r²SCAN gives a Cd(Fe) center in B2 CoFe (1 in every 16 substituted) a substitution energy of 1.58 eV.
MS-PBEl predicts that an In(Pd) center (site 1 of 2) in TiAl3-type Pd3Ta (1 in every 27 substituted) (remark: doubtful: it includes the strain energy of another functional's geometry) has a substitution energy of 0.71 eV.
r²SCAN predicts that a Cd(Ag) center in tetragonal AgTa8 (space group #139) (1 in every 5 substituted) has a substitution energy of -0.02 eV.
LDA gives Co substituting for Cu in Ti3CuAl2 (space group P2/m) (1 in 4) (remark: doubtful: it includes the strain energy of another functional's geometry) a substitution energy of -0.17 eV.
PBEsol gives a Pd(Al) center in hexagonal AlB2 (space group #191) (1 in every 24 substituted) (remark: doubtful) a substitution energy of 0.50 eV.
HSE06 predicts that Co substituting for Ru in SrRu2SiP (space group I4mm) (1 in 10) has a substitution energy of 1.14 eV.
r²SCAN-L gives a Nb(Ta) center in tetragonal HfNTa (space group #129) (1 in every 8 substituted) (remark: doubtful: it includes the strain energy of another functional's geometry) a substitution energy of -0.03 eV.
r²SCAN+D3(BJ)-ATM predicts that Ge substituting for P (next to 4 Al) in In3Al3P2As4 (space group P3m1) (1 in 6) (remark: doubtful) has a substitution energy of 2.02 eV.
OFR2 predicts that a Sc(Nb) center in Cu3Au-type Ir3Nb (1 in every 8 substituted) has a substitution energy of -0.50 eV.
r²SCAN gives In substituting for Pb in α-PbO2 (space group Pbcn) (1 in 8) a substitution energy of -0.24 eV.
PBEsol gives a Mg(Sc) center (site 2 of 2) in monoclinic GaN4Sc2Y (space group #6) (1 in every 8 substituted) a substitution energy of 3.50 eV.
BEEF-vdW gives Co substituting for Cu (next to 8 In and 2 Ni) in NiAgCu2In8 (space group C222) (1 in 6) (remark: doubtful: it includes the strain energy of another functional's geometry) a substitution energy of 0.18 eV.
MACE-MPA-0 (machine-learned potential) predicts that a Co(Ni) center in rhombohedral Ca2NiRh3 (space group #166) (1 in every 4 substituted) has a substitution energy of 0.46 eV.
PBEsol predicts that Cu substituting for Mg in MgIn2GeN4 (space group I-42m) (1 in 5) has a substitution energy of 3.50 eV.
optB86b-vdW predicts that a Si(Ge) center in trigonal Ge2Rh3 (space group #164) (1 in every 12 substituted) (remark: doubtful: it includes the strain energy of another functional's geometry) has a substitution energy of -0.72 eV.
PET-OMat-S (machine-learned potential) predicts that Rh substituting for Co in V3Co (space group Pm-3n) (1 in 8) has a substitution energy of -0.46 eV.
r²SCAN gives a Mn(Co) center in monoclinic CoFe3P4 (space group #6) (1 in every 4 substituted) (remark: doubtful) a substitution energy of 0.18 eV.
PBEsol gives P substituting for As in InAsS (space group P21/m) (1 in 8) a substitution energy of 0.16 eV.
SevenNet-0 (machine-learned potential) predicts that a Si(B) center in monoclinic BLiO3Sr (space group #14) (1 in every 4 substituted) has a substitution energy of 1.65 eV.
r²SCAN+rVV10 gives a Pt(Hf) center (site 2 of 3) in monoclinic ordered Hf0.75Zr0.25S1.75Se0.25 (space group #6) (1 in every 6 substituted) a substitution energy of 5.14 eV.
MACE-MPA-0 (machine-learned potential) gives an O(N) center (site 1 of 2) in hexagonal CN3Ta4 (space group #187) (1 in every 12 substituted) a substitution energy of -0.53 eV.
PBEsol predicts that an In(Zn) center (8-fold site) in monoclinic AuIr2Zn3 (space group #12) (1 in every 12 substituted) has a substitution energy of 0.70 eV.
PBEsol gives a Ge(In) center in tetragonal BiIn (space group #129) (1 in every 16 substituted) a substitution energy of 0.42 eV.
r²SCAN+D3(BJ)-ATM predicts that a Sb(P) center in wurtzite BP (1 in every 36 substituted) has a substitution energy of 2.65 eV.
r²SCAN predicts that Cd substituting for Mg in MgMnSn (space group P4/nmm) (1 in 8) has a substitution energy of 0.51 eV.
r²SCAN gives a Hg(Al) center (12-fold site) in monoclinic Al5Au7 (space group #12) (1 in every 15 substituted) a substitution energy of 1.17 eV.
r²SCAN gives an In(Ga) center in rhombohedral Ca2GaMg3 (space group #166) (1 in every 4 substituted) a substitution energy of -0.29 eV.
LDA predicts that a Si(Ge) center in orthorhombic Ba5BiGe2 (space group #69) (1 in every 8 substituted) (remark: doubtful: it includes the strain energy of another functional's geometry) has a substitution energy of 0.49 eV.
optB88-vdW predicts that an Au(Cu) center in chalcopyrite CuGaSe2 (1 in every 10 substituted) (remark: doubtful: it includes the strain energy of another functional's geometry) has a substitution energy of 0.80 eV.
LDA predicts that a P(S) center (3-fold site) in rhombohedral MgS8Ti4 (space group #166) (1 in every 32 substituted) (remark: doubtful: it includes the strain energy of another functional's geometry) has a substitution energy of 2.08 eV.
LDA gives a Pb(Sn) center (next to 2 Ge and 2 Si) in triclinic Ge4SiSn (space group #1) (1 in every 4 substituted) (remark: doubtful: it includes the strain energy of another functional's geometry) a substitution energy of 0.71 eV.
AM05 gives a Sn(Sb) center in rhombohedral ordered AlAs0.5Sb0.5 (space group #166) (1 in every 13 substituted) (remark: doubtful: it includes the strain energy of another functional's geometry) a substitution energy of 0.20 eV.